When the etch step (*O)3SiF + HF(g) + H2O(g) → (*O)2SiF2 + *OH + H2O(g) (HF breaking the Si-O back bond, with H2O as the proton's relay; once the site has reacted with 1 HF) on bare α-quartz SiO2(0001), closed by siloxane bridges (1.44 nm² cell) is calculated with transition-state theory on r2SCAN+rVV10 (remark: this method missed its lab check on barriers; the products lie above the transition state), the log10 of the rate constant in s⁻¹ for passage from the adsorbed state through the TS at 25 °C is 1.5, the log10 of the rate constant in s⁻¹ for passage from the adsorbed state through the TS at 250 °C is 5.6 and the log10 of the rate constant in s⁻¹ for passage from the adsorbed state through the TS at 600 °C is 7.7.
We ran r2SCAN on HSE06 geometries on the (C_N–Ti_Al) defect complex in wurtzite AlN (P63mc) (-1 charge state, S = 1/2, symmetry close to Cs) and found that its summed spin population Σρ(Al) is 0.09 electrons, its summed spin population Σρ(C) is -0.02 electrons, its summed spin population Σρ(N) is 0.12 electrons and its summed spin population Σρ(Ti) is 0.82 electrons.
When a parallel bilayer of GaSe-type InS in AbbA AbbA stacking (stacking notation starts at the bottom, capitals mark anions) is calculated with r2SCAN+rVV10 (remark: not checked against measurements), the E − E(AbbA BccB) is 85.18 meV per unit cell and the distance from the top atomic plane of the lower layer to the bottom atomic plane of the upper layer is 3.768 angstrom.
We ran r2SCAN+rVV10 on a short-circuited W(110)/Hf0.5Zr0.5O2(001)/W(110) capacitor with a polar Pca2_1 film (8 cation planes thick, ordered alloy, bcc W strained to fit the film, abrupt single-domain model, polarization counted from cubic fluorite, with Pt in place of the metal of the electrode's first plane at its top interface, polarized away from the top interface, at the interface that the polarization points away from) (remark: not checked against measurements; an electrode reconstructed) and found that its area-normalised count of contacts from film zirconium to electrode platinum is 8.8 per nm², its shortest contact distance between film Zr and electrode Pt atoms is 3.29 angstrom and its ⟨d⟩ of Zr(film)–Pt(electrode) contacts is 3.52 angstrom.
We ran r2SCAN+rVV10 on the etch step Cl2(g) → Cl (on 1 Hf and 1 O) + Cl (on 2 Hf), with the surface's Hf-O formed, and Hf-O parted (Cl2 breaking its Cl-Cl bond) on bare m-HfO2(001) surface (lateral cell area of 1.06 nm²) (remark: the saddle covers only a later part of the step; the saddle may be that of another motion; the surface is metastable, as it has a lower form) and found that its vibrational zero-point correction to ΔE‡, relative to the first structure on the path is -0.01 eV and its ZPE correction to ETS (referenced to separated reactants) is 0.01 eV.
When a bilayer of BiTeCl (Te-Bi-Cl from the bottom) in AbC BaC stacking (stacking notation starts at the bottom, capitals mark anions) is calculated with HSE06-D3(BJ) on r2SCAN+rVV10 geometries (remark: not checked against measurements; sensitive to the layer spacing, which this method didn't relax), the total energy relative to the AbC AcB stacking is -11.60 meV per unit cell.
When the initial complex formed between ScClF2 and HF in the gas phase before protolytic cleavage to ScF3 and HCl (singlet spin state) is calculated with r2SCAN-D4//ωB97X-D3(BJ) (remark: not checked against measurements), the 298 K enthalpy referenced to the isolated reactants is -83.7 kJ mol⁻¹.
We ran rev-vdW-DF2 on an ordered monolayer of the amine C4H11N (R-NH2 → RNH2*, R = butyl) on pristine (1-102) face of the α polymorph of Al2O3 (coverage 2.74 molecules nm⁻², 2 per surface cell) (remark: this kind of calculation missed its lab check; such changes were mostly too negative) and found that its work function shift ΔΦ on coating (vacuum-level step, excluding band bending) is -1.87 eV.
When the dissociation of adsorbed HCOOH into adsorbed HCOO and H on Mo(321) with 1.2 preadsorbed ethylbenzene molecules per nm² (1.67 nm² cell, PhEt: ethylbenzene) is calculated with optB88-vdW//rev-vdW-DF2 (remark: the same calculation in rev-vdW-DF2 missed its lab check on clean surfaces' barriers; any barrier to entering the layer is left out), the transition-state energy referenced to the vapor-phase reactant is -1.37 eV.
We ran r2SCAN-D4//ωB97X-D3(BJ) on gaseous NbI5 (name: niobium pentaiodide) (remark: not checked against measurements; this method's vertical and adiabatic electronic energies are in an impossible order, so at least one is poor) and found that its adiabatic EA is 3.32 eV.
When a Ta_Ga center in beta-Ga2O3 (charge +1, spin 1/2, on the Ga site with 6 O at a mean 2.00 Å, about Cs symmetry, nucleus: O with 4 Ga at 1.87 to 2.09 Å, 3.66 Å from the atom with the most spin, mean of 2 alike) is calculated with HSE06 (remark: sensitive to the k-mesh), the ¹⁷O isotropic hyperfine coupling constant is -5.52 MHz, the anisotropic part b of the ¹⁷O hyperfine interaction (A∥ = a_iso + 2b) is -0.64 MHz, the electric quadrupole interaction constant eQV_zz/h of O-17 is -2.41 MHz, the EFG asymmetry parameter η is 0.29, the local spin population from Voronoi analysis is 0.004 electrons and the s-orbital spin population in the atom's PAW sphere is 0.001 electrons.
When layered hexagonal ZnO co-doped with 25 cat% Na and 25 cat% Al, held flat (zero pressure, one Zn24Na12Al12O48 SQS) is calculated with r2SCAN+rVV10 (remark: not checked against measurements), the relative energy with respect to the wurtzite phase is 42.8 meV per formula unit.
We ran RPBE on r2SCAN geometries on substitutional Ta on the Ru sublattice at an anti-phase boundary on (110) in RuAl (Pm-3m) (R = 1/2[1-11], after in-plane sliding away from the ideal structure) (remark: not checked against measurements; the reference site may not be converged) and found that its segregation energy at the site closest to the fault plane (negative = bound) is -0.112 eV and its ΔE_seg at the r2SCAN-preferred site near the fault (not the lowest-energy site in the present method), negative if bound is -0.031 eV.
When polar orthorhombic (Pca21) ZrO2 with Sc on 3.12% of the cation sites and H on 1.56% of the anion sites (stress-free, single Zr31ScO63H special quasirandom structure, collective polarization reversal through the Pbcm intermediate with oxygen crossing the cation planes) is calculated with LDA (remark: not checked against measurements), the polarization switching barrier is 127.7 meV per formula unit, the E_reversed − E_initial (dopants fixed in place) is 0.0 meV per formula unit and the ferroelectric polarization Ps along c, half of the total reversal 2P_s is 65.6 μC cm⁻².
When a surface W atom (bonded to 10 W, and to Si and Cl of the adsorbate; 0.1 Å above the adsorbate-free surface's top heavy atom) beside reacted SiH3Cl (split into SiH3 (on W) and Cl (on W)) on clean W(110) (adsorbed at a surface density of 0.88 × 10¹⁴ per cm²) is calculated with r2SCAN+rVV10 (remark: other products may be lower), the shortest W–W bond length is 2.72 angstrom, the W-W bond length (max) is 3.24 angstrom, the interatomic distance of the W-Si bond (substrate to adsorbate) is 2.51 angstrom and the interatomic distance of the W-Cl bond (substrate to adsorbate) is 2.60 angstrom.
When SiCl3 on Si-terminated NiSi2(111) with 7.8 O atoms per nm² preadsorbed (simulation cell of 1.15 nm² in the surface plane) is calculated with rev-vdW-DF2 (remark: the surface itself rearranges; the layer rearranges into a lower form than its reference; the layer has a lower arrangement that the search missed; the search may have missed a lower arrangement of the layer; may include a further rebuilding of the surface), the total net Bader charge summed over the adsorbate atoms is -0.05 e, the ΔWF on adsorption is 0.15 eV and the maximum harmonic vibrational wavenumber of the adsorbate is 509 1/cm.
We ran r2SCAN on r2SCAN+rVV10 geometries on a C atom (in C7H12NOZr; bonded to H, 2 C and Zr; one of 5 alike) of the adsorbed product of the step O-Zr(C5H5)(NMe2)2* + H2O → O-Zr(C5H5)(NMe2)(OH)* + HNMe2 (earlier: ZrCp(NMe2)3 binds at O-H and loses NMe2 as HNMe2) on (0001) face of hexagonal-phase La2O3 after hydroxylation, with OH at an areal density of 10.0 nm⁻² (adsorbed at a surface density of 0.83 × 10¹⁴ per cm²) (remark: one of several forms of this termination; the surface is metastable, as it has a lower form; the product may have lower forms; a little less sure, as it converged slowly) and found that its final-state partial charge on C from Bader analysis, including the charge of the core hole is -1.27 e and its screening electrons gained by the adsorbate with the core hole (Bader count, which overstates charge transfer) is 0.19.
We ran HSE06 on N on Si's site next to Se on Si's site in diamond cubic Si (Fd-3m) (charge 0, spin 1/2, about C3v symmetry, nucleus: Si with 4 Si at 2.35 to 2.37 Å, 3.75 Å from the atom with the most spin, mean of 6 alike) (remark: the cell is far too small for this state; sensitive to the k-mesh; the isotropic part lacks core polarization) and found that its isotropic ²⁹Si hyperfine parameter A_iso is -13.6 MHz and its A_dip(²⁹Si) (A∥ = A_iso + 2A_dip) is -0.59 MHz.
When the aqueous oxidation of the Si-Si bond of SiH2(NH2)-SiH3 (a cluster model of silicon-rich nitride) by HO2⁻ (1 M etchant, +3 explicit H2O, multi-step oxidation) is calculated with ωB97M-V/SMD//B3LYP-D4 (remark: this method missed its lab check), the relative Gibbs energy of the post-reaction complex (25 °C, separated reactants as zero) is -531.1 kJ mol⁻¹.
When a Zn atom (neighbours O at 2.08, 2.08, 2.09, 2.09, 2.13 and 2.47 Å; nearest metal In at 2.99 Å) in amorphous phase of In-Ga-Zn-O with 3:2:1 cation stoichiometry (defect-free, melt-quenched sample 5) is calculated with LAK ΔSCF on r2SCAN geometries (remark: not checked against measurements; a learned potential made the glass), the Zn 2p chemical shift in binding energy, referenced to the average of all Zn sites in the defect-free film is -0.01 eV.
We ran r2SCAN on a Ga atom (bonded to 4 O; 3.15 Å from the defect) at interstitial H (charge -1; as a hydroxyl; nearest metals In at 2.4 Å, Ga at 2.4 Å, Ga at 2.5 Å, Ga at 2.8 Å and Ga at 3.1 Å) in a-InGaO (In:Ga = 1:1) (remark: not checked against measurements; a learned potential made the glass; it may ionize in a larger cell; metals trap two of the electrons, and in HSE06 such forms are almost never as stable as charge +1; without the cell's charged background, about 0.2 eV higher per unit of positive charge; with the core hole its sign may differ) and found that its initial-state Ga 1s binding energy relative to the average for gallium in the defect-free film is 0.47 eV and its initial-state Ga 1s core-level shift (CLS) from the same atom's binding energy in the pristine structure is -0.12 eV.
We ran r2SCAN on Ge diffusion via vacancies in WC (P-6m2) (on the W sublattice, in a pair with one W vacancy) (remark: not checked against measurements) and found that its solute–vacancy binding energy (positive = attractive) is 0.88 eV.
When an In atom (with a share of the trapped electrons; neighbours O at 2.06, 2.13 and 2.15 Å; nearest metal In at 2.84 Å; 3.14 Å from the defect) at interstitial H (charge -1; as a hydroxyl; nearest metals Zn at 2.5 Å, Zn at 2.6 Å, In at 2.7 Å, In at 2.8 Å and In at 3.1 Å) in amorphous phase of In-Ga-Zn-O with 1:3:6 cation stoichiometry is calculated with r2SCAN ΔSCF (remark: not checked against measurements; a learned potential made the glass; metals trap two of the electrons, and in HSE06 such forms are almost never as stable as charge +1; without the cell's charged background, about 0.2 eV higher per unit of positive charge), the In 3d chemical shift in binding energy, referenced to the average of all In sites in the defect-free film is -0.14 eV.
We ran HSE06 on the nitrogen-vacancy–hydrogen complex near the interface of Al2O3-capped Al0.25Ga0.75N(0001) (d = 1.5 Å into Al0.25Ga0.75N, interface 1: Ga-polar Al0.25Ga0.75N(0001)/Al2O3) (remark: one site in one model) and found that its total spin magnetisation in charge state +1 is 1 μ_B, its H–Ga bond length, the shortest bond of the H atom, in charge state +1 is 1.669 angstrom, its IAO atomic charge of H for the defect in charge state +1 is -0.17 e and its maximum Hirshfeld spin moment on a single atom (Ga), charge state +1 is 0.22 μ_B.